Ag2Bi2O2SSe (P4mm) by rev-vdW-DF2 → elastic modulus C13 55.33 GPa, elastic modulus C33 97.99 GPa, elastic modulus C44 31.00 GPa, ν_H 0.312, polycrystalline longitudinal sound velocity 3.814 km s⁻¹, transverse wave speed c_T in a polycrystalline solid 1.993 km s⁻¹